r2SCAN gives phosphorus trapped by the nickel vacancy in trinickel aluminide (Pm$\bar{3}$m) (P adjacent to 8 Ni and 4 Al) (remark: not checked against measurements; run without spin, though r2SCAN would give the crystal moments) a binding energy E$_b$ between the vacancy and the P interstitial (zero-point vibrations omitted, positive if binding is favourable) of 3.21 eV and a binding energy E$_b$ between the vacancy and the P interstitial (zero-point vibrations included, positive if binding is favourable) of 3.25 eV.